TaNi2P2 [P-3m1] was studied in r2SCAN, where its formation energy equals -0.69 eV per atom.
CaIn4Se7 [Pmn2_1] was studied in r2SCAN+rVV10, where its formation energy equals -0.87 eV per atom.